{"formula": "TiCoPtCu", "sg": "Pmmm", "xc": "r²SCAN", "remark": "The state that began with all its spins parallel has lost its moments, and lies 12 meV per spin above this order in r2SCAN, which is far less than parallel spins do in the model. So its spins don't follow the model, and none of these values can be relied on", "Neel temperature [K]": 182, "mean field temperature [K]": 235, "slowest magnon speed [km/s]": 23}
{"formula": "intermetallic LaAu2Al2", "sg": "I4/mmm, No. 139", "case": "197Au Mössbauer spectrum", "xc": "r²SCAN", "quadrupole splitting (Au) [mm/s]": 0.44, "field gradient Vzz (Au) [×10²¹ V/m²]": 4.14, "field gradient's asymmetry (Au)": 0.00}
{"formula": "ScPt2Zn", "sg": "I4/mmm", "xc": "r²SCAN", "field gradient Vzz (Pt) [×10²¹ V/m²]": 11.7, "field gradient's asymmetry (Pt)": 0.00}
{"formula": "Cu2MgSiSe2S2", "sg": "Fmm2, No. 42", "xc": "r²SCAN", "rms displacement along one axis at 0 K (Cu) [Å]": 0.054, "rms displacement along one axis at 0 K (Mg) [Å]": 0.062, "rms displacement along one axis at 0 K (Si) [Å]": 0.048, "rms displacement along one axis at 0 K (Se) [Å]": 0.043, "rms displacement along one axis at 0 K (S) [Å]": 0.051}
{"formula": "TiNbAuGa", "sg": "Pmmm", "case": "197Au Mössbauer spectrum", "xc": "r²SCAN", "quadrupole splitting (Au) [mm/s]": -2.86, "field gradient Vzz (Au) [×10²¹ V/m²]": -24.4, "field gradient's asymmetry (Au)": 0.81}
{"formula": "Mg2CrPd9", "sg": "P4/mmm", "xc": "r2SCAN + spin-orbit coupling", "orbital moments (spins along c, Cr) [μB]": 0.007, "orbital moments (spins along a, Cr) [μB]": 0.011}
{"formula": "NbO2F", "sg": "Cc, No. 9", "xc": "r²SCAN", "rms displacement along one axis at 298 K (Nb) [Å]": 0.070, "rms displacement along one axis at 298 K (O) [Å]": 0.109, "rms displacement along one axis at 298 K (F) [Å]": 0.121}
{"formula": "Sc2GeO5", "sg": "C2/c, No. 15", "case": "p-type carriers", "xc": "r2SCAN + spin-orbit coupling", "remark": "The holes are so heavy that they may hop rather than move in bands, which the calculation assumes", "highest power factor over relaxation time (600 K) [×10¹⁰ W/(m K² s)]": 8.6, "highest power factor over relaxation time (900 K) [×10¹⁰ W/(m K² s)]": 9.5}
{"formula": "lanthanum iron gallium germanide (La2FeGa2Ge4)", "sg": "I4/mmm, No. 139", "xc": "r2SCAN + spin-orbit coupling", "orbital moments (spins along [110], Fe) [μB]": 0.083, "orbital moments (spins along [1 −1 0], Fe) [μB]": 0.078}
{"formula": "potassium lead iridium oxide (K3PbIrO6)", "sg": "R-3c, No. 167", "xc": "r2SCAN shifted to the HSE06 gap", "refractive index at 589 nm": 3.95}
{"formula": "cubic Bi4Ge3O12(100)/monoclinic AlGa3N4(010) [wurtzite (11-20)] interface", "xc": "r2SCAN+rVV10", "interface dipole [eV]": -0.37}
{"formula": "yttrium chromium oxide (Y2Cr2O7)", "sg": "I4_1/a, No. 88", "xc": "r2SCAN + spin-orbit coupling", "orbital moments (spins along [0.54 1 0], Cr) [μB]": -0.029}
{"formula": "rhombohedral LaAlO3", "case": "strontium-strontium pair (SrLa–SrLa)", "xc": "HSE", "remark": "the host may rearrange around Sr_La–Sr_La(+2); the host may rearrange around Sr_La–Sr_La(+1)", "transition level above valence band (+2/+1) [eV]": 0.01, "transition level below conduction band (+2/+1) [eV]": 5.45}
{"formula": "intermetallic Zr3Pt2AuAl3", "sg": "P-62m, No. 189", "case": "197Au Mössbauer spectrum", "xc": "r²SCAN", "quadrupole splitting (Au) [mm/s]": -0.94, "field gradient Vzz (Au) [×10²¹ V/m²]": -8.89, "field gradient's asymmetry (Au)": 0.00}
{"formula": "film of cubic BeTe(110) on tetragonal Bi2O2Te(103)", "xc": "r2SCAN+rVV10 with HSE06 band edges", "conduction offset (film less substrate) [eV]": 2.41}
{"formula": "Sm3Tl5", "sg": "Cmcm", "xc": "r²SCAN", "energy above hull [meV/atom]": 0.0, "formation energy with spin-orbit coupling [eV/atom]": -0.514}
{"formula": "monoclinic Ga2O3", "case": "vacancy-zirconium pair (VO–ZrGa)", "xc": "r²SCAN", "remark": "Zr_Ga–v_O(+3) is lower with its parts further apart; Zr_Ga–v_O(+2) is lower with its parts further apart", "metastable transition level above valence band (+3/+2) [eV]": 2.12}
{"formula": "palladium platinum silicide (Pd6PtSi)", "sg": "R-3, No. 148", "xc": "r²SCAN", "field gradient Vzz (Pt) [×10²¹ V/m²]": -0.82, "field gradient's asymmetry (Pt)": 0.00}
{"formula": "gold scandium telluride (AuScTe2)", "sg": "Amm2, No. 38", "case": "197Au Mössbauer spectrum", "xc": "r2SCAN+rVV10", "quadrupole splitting (Au) [mm/s]": 0.36, "field gradient Vzz (Au) [×10²¹ V/m²]": 3.02, "field gradient's asymmetry (Au)": 0.84}
{"formula": "titanium oxide (Ti6O)", "sg": "P-31m, No. 162", "xc": "r²SCAN", "lowest plasmon [eV]": 8.93, "width of hyperbolic range [eV]": 0.00}
{"formula": "Na2BaOsO5", "sg": "Immm", "xc": "r²SCAN", "field gradient Vzz (Os) [×10²¹ V/m²]": 4.73, "field gradient's asymmetry (Os)": 0.06, "quadrupole coupling size (Os) [MHz]": 98.4, "highest NQR line (Os) [MHz]": 49.2}
{"formula": "Bi14O16(SeO4)5", "sg": "C2, No. 5", "case": "substitutional lead on the bismuth site (PbBi), 4c position, (x, y, z) = (0.24, 0, 0.82), μi fixed by equilibrium with the crystal's decomposition products", "xc": "r2SCAN with HSE06 band edges", "remark": "further charges may be stable", "formation energy with Fermi level at valence band top (charge +1) [eV]": 0.43}
{"formula": "intermetallic Sc5Ni2Bi", "sg": "I4/mcm, No. 140", "xc": "r²SCAN", "mean Bader basin volume (Sc) [Å³]": 13.9, "mean Bader basin volume (Ni) [Å³]": 26.9, "mean Bader basin volume (Bi) [Å³]": 42.5}
{"formula": "intermetallic Cu4Au4Sn", "sg": "I4/m, No. 87", "xc": "r²SCAN", "field gradient Vzz (Au) [×10²¹ V/m²]": -5.88, "field gradient's asymmetry (Au)": 0.96}
{"formula": "NaPO3", "sg": "P-1, No. 2", "case": "at T = 300 K", "xc": "r²SCAN", "median free path (heat carriers) [nm]": 5.5, "median lifetime (heat carriers) [ps]": 2.2}
{"formula": "manganese aluminum silicide (MnAlSi)", "sg": "I4mm, No. 107", "xc": "GW (G0W0 from r2SCAN)", "calculated band gap [eV]": 0.8}
{"formula": "BaYCuS3", "sg": "Cmcm", "xc": "GW (G0W0 from r2SCAN)", "calculated least direct gap [eV]": 2.65, "calculated band gap with spin-orbit coupling [eV]": 2.47, "calculated least direct gap with spin-orbit coupling [eV]": 2.65}
{"formula": "strontium yttrium iridium oxide (SrY2IrO6)", "sg": "P2_1/c, No. 14", "case": "193Ir Mössbauer spectrum", "xc": "r²SCAN", "quadrupole splitting (Ir) [mm/s]": -5.38, "field gradient Vzz (Ir) [×10²¹ V/m²]": -32.5, "field gradient's asymmetry (Ir)": 0.67}
{"formula": "lanthanum iron silicide (LaFeSi2)", "sg": "Cmcm, No. 63", "xc": "r2SCAN + spin-orbit coupling", "magnetic anisotropy constant [MJ/m³]": 0.15, "magnetic anisotropy energy [meV per magnetic atom]": 0.070}
{"formula": "intermetallic LaYPtZn", "sg": "Amm2, No. 38", "xc": "r²SCAN", "field gradient Vzz (Pt) [×10²¹ V/m²]": -26.8, "field gradient's asymmetry (Pt)": 0.09}
{"formula": "yttrium aluminum nitride YAl7N8", "sg": "Cm", "case": "substitutional Mn on the Y site, in the growth environment that most promotes this defect", "xc": "r2SCAN with HSE06 band edges", "remark": "Its formation energy is below zero at every Fermi level, so either the crystal takes up this defect in bulk, or a competing phase that would limit it isn't listed", "formation energy with Fermi level in mid gap [eV]": -0.89}
{"formula": "calcium tin oxide (CaSnO3)", "sg": "R-3, No. 148", "case": "substitutional chromium on the tin site (CrSn), in the growth regime where the defect forms most readily", "xc": "r2SCAN with HSE06 band edges", "formation energy with Fermi level at valence band top (charge +1) [eV]": -0.90, "formation energy with Fermi level at valence band top (charge 0) [eV]": 1.01}